r2SCAN gives orthorhombic Hf6Zr3N (Cmc21) a bulk resistivity times mean free path along the axis where the product is largest of 29.6 ×10⁻¹⁶ Ω m².
r2SCAN+rVV10 gives tetragonal La5ZnSe4 (I4/mmm) a bulk resistivity times mean free path along the axis where the product is largest of 53.4 ×10⁻¹⁶ Ω m².